Simulation summary

We ran r²SCAN on double perovskite IrYBa2O6 and found that its heat of formation is -2.63 eV atom⁻¹.
We ran r²SCAN on LaBi2O4Br in P4/mmm and found that its heat of formation is -2.13 eV atom⁻¹.
When monoclinic SnTlSbSe3 in C2/m is calculated with r2SCAN+rVV10, the heat of formation is -0.41 eV atom⁻¹.
When rhombohedral BiLuO3 in R-3 is calculated with r²SCAN, the heat of formation is -2.49 eV atom⁻¹.
We ran r2SCAN+rVV10 on orthorhombic Ag2IBr in Pna2_1 and found that its heat of formation is -0.30 eV atom⁻¹.
We ran PBE on monoclinic CoNa2SiO4 in Pc and found that its heat of formation is -1.91 eV atom⁻¹.
We ran HSE06+D3 on FeF3·2H2O in C2/m and found that its heat of formation is -1.72 eV atom⁻¹.
When monoclinic RuPS in P2_1/c is calculated with PBE, the heat of formation is -0.60 eV atom⁻¹.